unsupported (110) thin film of fluorite-structured CeO<sub>2</sub> (Fm-3m) with 9 cation layers, bare
functional: r²SCAN+rVV10
remark: not checked against measurements
avg. bond length of surface O (CN = 3): 2.31 Å
average net atomic charge (Bader) of surface oxygen with 3 cation neighbors: -1.16 e

AlMe3 adsorbed on GaN(10-10), with one OH on each top Ga and one H on each top N, coverage 1.01 per nm², intact
functional: rev-vdW-DF2//r²SCAN+rVV10
remark: not checked against measurements
adsorption energy relative to half a TMA dimer in the gas phase: -0.85 eV

Be and Hf co-doped wurtzite AlN (16.7% and 16.7% of cation sites, respectively), stress-free, one quasi-random Al32Be8Hf8N48 cell, single domain
functional: DFT-LDA
remark: the same calculation in r2SCAN+rVV10 missed its lab check
d33: 16.8 pm/V
d31: -6.3 pm/V
d15: -2.0 pm/V
d33,f (clamped film, along c): 10.18 pm/V

gaseous MoMe2, name: dimethylmolybdenum
functional: binary-encounter-Bethe (BEB) theory on Hartree-Fock orbitals with an ωB97M-V threshold
remark: not checked against measurements; Hartree-Fock's electronic state may differ from DFT's
ionization rate constant K<sub>iz</sub> for Maxwellian electrons at T<sub>e</sub> = 2 eV: 6.9e-16 m³/s
ionization rate constant K<sub>iz</sub> for Maxwellian electrons at T<sub>e</sub> = 3 eV: 4.2e-15 m³/s
ionization rate constant K<sub>iz</sub> for Maxwellian electrons at T<sub>e</sub> = 5 eV: 2.2e-14 m³/s
ionization rate constant K<sub>iz</sub> for Maxwellian electrons at T<sub>e</sub> = 10 eV: 9.8e-14 m³/s

α-cristobalite SiO<sub>2</sub>(101) with 4.9 Q³ silanols/nm², surface O atom (bonded to H and Si, and to Sn of the adsorbate; donating an H bond to O; level with the adsorbate-free surface's top heavy atom) beside intact adsorbed SnCl4, coverage 0.61 per nm²
functional: r²SCAN+rVV10
d_O-H: 0.98 Å
d_O-Si: 1.66 Å
O–Sn bond length to the adsorbate: 2.36 Å
r(H···O) as hydrogen-bond donor: 2.13 Å

freestanding (111)-oriented brookite (Pbca) TiO<sub>2</sub> film 5 cation layers thick, indexed on a 9.2 × 5.4 × 5.1 Å cell, bare
functional: one-shot HSE06 on r²SCAN+rVV10 orbitals and geometries
remark: this method missed its lab check; the k-mesh can miss a band edge
ionization energy from the bulk VBM averaged over both surfaces: 8.31 eV

amorphous In-Ga-Zn oxide (In:Ga:Zn = 4:1:1), Ga atom (bonded to 4 O and 1 H; to 4 O without the defect; 1.74 Å from the defect) at interstitial H (charge -1; as H on metal; nearest metals Zn at 1.7 Å, Ga at 1.7 Å, Zn at 2.3 Å, Zn at 2.7 Å and Ga at 3.1 Å)
functional: LAK on r²SCAN geometries
remark: such values missed their lab check; a learned potential made the glass; usually not the lowest form at this charge; the sign means little, as η is near 1
NQCC C_Q for Ga-71: -7.2 MHz

a Si vacancy near the interface of SiO2 on Si(110), 1.0 Å into the Si from interface 1, at a site bonded to 1 O + 3 Si
functional: r²SCAN
remark: one site in one model; shallow levels aren't counted; includes a wider rearrangement of the stack
charge state stable for all Fermi levels in the Si band gap: 0.00 e

Zn at the Ru(0001)/TiN(111) coincidence interface with N-terminated TiN, most stable site, one solute atom per 1.01 nm², matched at 16:13 surface cells, rotated by 13.9°, TiN strained by 0.3% and 0.3%
functional: r²SCAN
remark: an idealized interface, with no sites tried inside the TiN
minimum Zn-N distance from the solute: 2.29 Å
minimum Zn-Ru distance from the solute: 2.64 Å
minimum Zn-Ti distance from the solute: 3.04 Å
Bader charge on the Zn solute atom: 0.64 e
Voronoi cell volume of the Zn solute: 13.0 Å³

bare Si(100), with buckled dimers (p(2×2)), C atom (bonded to 3 H and C; one of 4 alike) of intact adsorbed Si(OEt)4, coverage 0.85 per nm²
functional: HSE06 ΔSCF on r²SCAN+rVV10 geometries
remark: not checked against measurements; at best metastable, as a reacted form is lower
core-level C 1s binding-energy shift (relative to C bonded to 3 H and C in gaseous Si(OEt)4): -0.25 eV

monoclinic (P21/c) HfO2 with Tm on 12.5% of the cation sites and compensating vacancies on 3.12% of the O sites, stress-free, one quasi-random Hf28Tm4O62 cell
functional: r²SCAN
mean static k value at fixed strain: 17.3
smallest eigenvalue of the static ε<sub>r</sub> tensor at zero strain change: 15.0
intermediate principal static dielectric constant (strain-clamped): 17.7
maximum principal value of the clamped static dielectric tensor (constant strain): 19.2

t-HfO<sub>2</sub> (001) slab in vacuum (P42/nmc, 6 cation layers), indexed on a 3.6 × 3.6 × 5.2 Å cell, at -3% biaxial strain, bare
functional: one-shot HSE06 on r²SCAN+rVV10 orbitals and geometries
remark: not checked against measurements; the k-mesh can miss a band edge
EA (bulk band edge, mean of both faces): 2.71 eV

gaseous SiCl3(NSi2H6), name: trichloro(disilylamino)silane
functional: ωB97M-V//ωB97X-D3(BJ)
Cl 3p contribution to the orbital occupied by the extra electron at the optimized anion geometry: 36 %
Si 3p contribution to the orbital occupied by the extra electron at the optimized anion geometry: 28 %
Si 3s contribution to the orbital occupied by the extra electron at the optimized anion geometry: 27 %
residual weight of the relaxed anion's extra-electron orbital after projecting out the occupied free-atom shells: 4 %
rms radius of the anion orbital holding the extra electron after geometry relaxation: 2.1 Å

low-density non-crystalline InGaZnO<sub>4</sub> (mass density 5.53 g/cm³), O atom (neighbours Ga at 1.88 Å (which has 4 O), In at 2.12 Å (5 O), In at 2.18 Å (5 O); 2.89 Å from the defect) at an O vacancy (charge +2; the missing O was bonded to 3 In; nearest metals In at 2.3 Å, In at 2.4 Å, In at 3.0 Å, Ga at 3.5 Å and In at 3.6 Å)
functional: LAK ΔSCF on r²SCAN geometries
remark: not checked against measurements; a learned potential made the glass; includes a lasting rearrangement of the glass; without the cell's charged background, about 0.2 eV higher per unit of positive charge
core-electron binding energy shift ΔCEBE of O 1s from the O mean in the defect-free film: -0.16 eV

ZB indium(III) arsenide, zinc interstitial (Zn<sub>i</sub>)
functional: r²SCAN+rVV10
Bader charge of the Zn atom in charge state +2: 0.63 e

thermal ALD of Ru on Ru(0001) from Ru(CH2CHCHCH2)(CO)3, then HCOOH, doses: 10 Pa for 2 s then 100 Pa for 10 s, with 5 s purges
functional: a mean-field microkinetic model on r²SCAN+rVV10//rev-vdW-DF2 (worse than guessing on published processes)
remark: this model missed its lab check; the precursor already loosens a ligand as it lands; the model has no sink for the precursor's carbon, so any that stays limits growth; no sign that the precursor is stable
ALD process window, max. temperature (50–400 °C scanned): 400 °C

fluorinated β-Ga<sub>2</sub>O<sub>3</sub>(010) with 11.6 F/nm², ligand transfer F* + Al(CH3)3 → CH3* + AlF(CH3)2, which hands CH3 to a top Ga atom (originally bonded to 3 F and 2 O; already with 2 CH3 in place of as many F; already 2.8 Å from its original site), 1.37 nm² cell
functional: rev-vdW-DF2//r²SCAN+rVV10
remark: not checked against measurements; a surface atom is also pulled from its site; other bonds change too; the surface is metastable, as it has a lower form
energy change of reaction, separated reactants to products after desorption: -0.35 eV
E<sub>des</sub> of the gaseous product: 0.90 eV

monolayer puckered GeSe (free-standing) containing Zn_Ge
functional: rev-vdW-DF2
remark: an unsure charge correction; its spin or shape changed in this method; such values missed their lab check
transition level (0/+2) above E<sub>v</sub>: -0.89 eV
transition level (0/+2) below E<sub>c</sub>: 2.08 eV
(+2/0) charge transition level relative to the vacuum level: -5.61 eV

zinc-blende InP (space group F-43m), interstitial O, charge 0, atom: P with 1 O at 1.58 Å and 3 In at 2.53 to 2.55 Å, 1.6 Å from the defect
functional: r²SCAN ΔSCF
remark: such values missed their lab check, which had only other elements; one k-point can split like atoms by about 0.3 eV
P 2p core-level shift (CLS) referenced to the ideal bulk crystal: 1.04 eV
initial-state P 2p binding-energy shift with respect to the pristine crystal: 0.76 eV
screening contribution to the P 2p binding-energy shift with respect to the pristine crystal: 0.28 eV

a-WO<sub>3</sub> with 4.1 OH/nm² (W native oxide model), reaction Hf(OtBu)4 → Hf(OtBu)3* + OtBu* (Hf(OtBu)4 = tetrakis(tert-butoxo)hafnium), 1.46 nm² cell
functional: r²SCAN+rVV10
remark: one patch of a glass that a learned potential made
d<sub>TS</sub>(Hf–O) of the bond formed in the reaction: 2.02 Å
d<sub>TS</sub>(O–W) of the bond formed in the reaction: 1.93 Å
Hf–O separation at the saddle point for the bond that breaks: 2.72 Å
lower bound on ν<sub>imag</sub> of the transition state: 29 cm^-1

gas-phase reaction AlCl2(O2CH) → AlCl2 + O2CH
functional: ωB97M(2)//PBE0-D3(BJ)
remark: not checked against measurements
bond strength as the dissociation enthalpy at T = 298 K: 569.7 kJ mol⁻¹

a-Al<sub>2</sub>SiO<sub>5</sub>, reaction Si-O + NH3 → Si-NH2 + H-O of one molecule with one Si-O bond, at one 1.61 Å bond picked for a low transition state, with the attacked Si bonded to 4 O, and the leaving O to 1 Si and 1 Al at an angle of 122° to the bond, in the product
functional: r²SCAN+rVV10
remark: a learned potential made the glass; other bonds change too; the attacked bond doesn't fully break
separation between the Si under attack and the departing O: 1.75 Å
Si(attacked)–N(molecule) distance: 1.99 Å
d(N_molecule–H_transferred): 2.30 Å
distance between the leaving O and the transferred H: 0.97 Å

first intermediate in the aqueous cleavage of the Si-O bond of Si(OH)F2-OSiH3 (a cluster model of SiO2) by water, 3 further explicit waters, in pure water, associative path; at this point: adduct
functional: B3LYP-D4/C-PCM
Si–O distance to the leaving group: 1.645 Å

bare, unpassivated NiSi(010) (space group No. 62, Pnma setting, b shortest), N atom (bonded to 2 H and C) of intact adsorbed aniline, coverage 0.89 per nm²
functional: r²SCAN on r²SCAN+rVV10 geometries
remark: the thin slab distorts; the surface is metastable, as it has a lower form
ground-state Bader charge of N: -1.36 e
Bader charge on core-ionised N, counting the hole's positive charge: -1.36 e
core-hole-induced increase in the adsorbate's Bader electron count (overestimates CT): 0.65

Te-doped polar orthorhombic HfO<sub>2</sub> (Pca2₁) with Te on 12.5% of cation sites, stress-free, one quasi-random Hf28Te4O64 cell, uniform polarization reversal through the tetragonal structure
functional: r²SCAN
remark: the same calculation in r2SCAN+rVV10 missed its lab check; the tetragonal structure is distorted; real films switch at far lower fields
forward intrinsic coercive field (maximum-slope estimate from the switching path): 31.6 MV/cm
E<sub>c</sub> (intrinsic, max. path slope, backward): 21.2 MV/cm

3C-silicon carbide, substitutional hydrogen impurity at the carbon site (H<sub>C</sub>), neutral, 1 unpaired electron, H relaxed off the site, 1e20 defects/cm³
functional: HSE06 (partly with r²SCAN force constants) + T-matrix and Boltzmann transport
remark: the same calculation in r2SCAN missed its lab check; leaves out scattering by the defect's spin or reorientation; may not be converged in the phonon mesh; from a small supercell, whose images affect the defect strongly
κ<sub>L</sub> (300 K, defect mass perturbation only): 511 W/(m K)
lattice thermal conductivity at 300 K with defect scattering from force-constant changes only: 178 W/(m K)

WSi<sub>2</sub> (tungsten disilicide) (space group I4/mmm, no. 139), off-center F on the W site
functional: RPBE + defect scattering theory
remark: not checked against measurements; only the initial slope, as a whole at.% may add far less; spin-orbit coupling would change it
Tr(Δρ<sub>0</sub>)/(3c) (c → 0): 65.0 μΩ cm per at.%

a-Ta<sub>2</sub>O<sub>5</sub>, reaction Ta-O + H2 → Ta-H + H-O of one molecule with one Ta-O bond, at one 1.95 Å bond picked as typical, with the attacked Ta bonded to 6 O, and the leaving O to 2 Ta at an angle of 145° to the bond, in the product
functional: r²SCAN+rVV10
remark: a learned potential made the glass; other bonds change too; reducing the cations instead may be far more favourable; the attacked bond doesn't fully break
separation between the Ta under attack and the departing O: 2.19 Å
distance between the attacked Ta and the attacking H of the molecule: 1.90 Å
r(attacking H···transferred H): 3.63 Å
distance between the leaving O and the transferred H: 1.01 Å

N vacancy with added 2 F near the interface of Si3N4 on Si(001), 0.1 Å into the Si from interface 1
functional: HSE
remark: one site in one model; shallow levels aren't counted
stable charge state q for E<sub>F</sub> = E<sub>V</sub> (Si): 1 e
stable charge state at the Si CBM: 0.00 e

[TiF<sub>6</sub>]²⁻ dianion in the aqueous phase, octahedral, singlet
functional: ωB97M-V/SMD//B3LYP-D4 with no outer waters
energy of the highest occupied molecular orbital: -11.841 eV
E(LUMO) (may correspond to a diffuse state): 0.884 eV
Gibbs energy of solvation in a continuum solvent: -846.5 kJ mol⁻¹
dipole moment relative to the centre of mass: 0.01 D

clean W(110), surface W atom (bonded to 10 W, and to Si of the adsorbate; 0.1 Å above the adsorbate-free surface's top heavy atom) beside the adsorbed product of the step SiH2Cl2 → SiH2Cl* + Cl*, coverage 0.88 per nm²
functional: PBEsol ΔSCF on r²SCAN+rVV10 geometries
remark: its lab check passed, but had no case like this; the product may have lower forms
W 4f7/2 BE (vs. E<sub>F</sub>, one-point calibration to experiment): 31.13 eV
XPS chemical shift of W 4f7/2 from the substrate component: -0.26 eV

amorphous Ga-Zn oxide (Ga:Zn = 1:1), O atom (bonded to 2 Ga and 1 Zn; 3.36 Å from the defect) at interstitial H (charge -1; as H on metal; nearest metals Zn at 1.6 Å, Ga at 2.6 Å, Zn at 2.6 Å, Zn at 3.0 Å and Ga at 3.1 Å)
functional: r²SCAN
remark: not checked against measurements; a learned potential made the glass; usually not the lowest form at this charge; without the cell's charged background, about 0.2 eV higher per unit of positive charge; with the core hole its sign may differ
O 1s BE shift (initial state only) vs. mean O BE of the defect-free film: 0.22 eV
initial-state oxygen 1s core-electron binding energy minus that of the same atom without the defect: -0.17 eV